Calculated properties

| Formula | Case | Functional | Remark | Result |
|---|---|---|---|---|
| AlAs | Zn_i defect, +2 charge state, 1 × 10²⁰ defects per cm³, excluding phonon scattering by free carriers | PBEsol (partly with r2SCAN force constants) + T-matrix and Boltzmann transport | the same calculation in r2SCAN missed its lab check on dopants that give free carriers; the defect's scattering is probably a little low | phonon thermal conductivity kph at room temperature for a Casimir length of 20 nm 5.72 W/m-K; phonon thermal conductivity kph at room temperature for a Casimir length of 100 nm 11.3 W/m-K; phonon thermal conductivity kph at room temperature for a Casimir length of 1000 nm 21.0 W/m-K |
| aqueous conversion of [Ni(OH)2(H2O)4] (octahedral, triplet) to [Ni(OH)2(H2O)2] (square planar, triplet) | atom balance closed with H2O(liq) | LC-ωPBE-D3(BJ)/SMD//B3LYP-D4 with no outer waters | not checked against measurements | ΔG°(25 °C) -2.6 kJ mol⁻¹ |